- pristine Cu(111), tricarbonyl(trimethylenemethane)ruthenium adsorbed on a full inhibitor layer of 2,2,6,6-tetramethyl-3,5-heptanedione (enol) (bound by Hthd → C11H19O2* + ½ H2; 1.3 per nm²), less one molecule per cell,, 1.48 nm² surface unit cell: transition-state theory on r²SCAN+rVV10 (remark: not checked against measurements; the inhibitors move aside, over an unknown barrier; with estimated vibrations) Arrhenius activation energy of molecular desorption at 250 °C 1.29 eV, log10 of the prefactor of molecular desorption in s⁻¹ at 250 °C 17.6, log10[k<sub>des</sub>,mol (s⁻¹)] at 150 °C 2.2, log10[k<sub>des</sub>,mol (s⁻¹)] at 250 °C 5.2, log10[k<sub>des</sub>,mol (s⁻¹)] at 350 °C 7.2
- hydroxylated m-ZrO<sub>2</sub>(-111) slab carrying 4.5 bridging OH per nm², bis(ethylbenzene)molybdenum adsorbed, 1.33 nm² surface unit cell: transition-state theory on ωB97M-V//r²SCAN+rVV10 (remark: not checked against measurements) Arrhenius activation energy of molecular desorption at 250 °C 1.21 eV, log10[k<sub>des</sub>,mol (s⁻¹)] at 150 °C 4.1, log10[k<sub>des</sub>,mol (s⁻¹)] at 250 °C 6.9, log10[k<sub>des</sub>,mol (s⁻¹)] at 350 °C 8.8, log10[k<sub>des</sub>,mol (s⁻¹)] at 450 °C 10.1
- a-MoO<sub>3</sub> surface (4.1 OH nm⁻²) representing the native oxide of molybdenum, aniline adsorbed, 1.46 nm² surface unit cell: transition-state theory on HSE06-D3(BJ)//r²SCAN+rVV10 (remark: not checked against measurements; an electron probably moves on adsorption; one patch of a glass that a learned potential made; the adsorbed molecule is an ion) Arrhenius activation energy of molecular desorption at 250 °C 1.25 eV, log10[k<sub>des</sub>,mol (s⁻¹)] at 150 °C 1.6, log10[k<sub>des</sub>,mol (s⁻¹)] at 250 °C 4.5, log10[k<sub>des</sub>,mol (s⁻¹)] at 350 °C 6.4, log10[k<sub>des</sub>,mol (s⁻¹)] at 450 °C 7.8
- pristine Co(0001), tetrakis(dimethylamido)hafnium adsorbed on a full inhibitor layer of 3-hexyne (bound by hexyne → C6H9* + ½ H2; 3.4 per nm²), 1.47 nm² surface unit cell: transition-state theory on optB88-vdW//r²SCAN+rVV10 (remark: not checked against measurements; with estimated vibrations) Arrhenius activation energy of molecular desorption at 250 °C 0.85 eV, log10[k<sub>des</sub>,mol (s⁻¹)] at 150 °C 9.0, log10[k<sub>des</sub>,mol (s⁻¹)] at 250 °C 10.9, log10[k<sub>des</sub>,mol (s⁻¹)] at 350 °C 12.2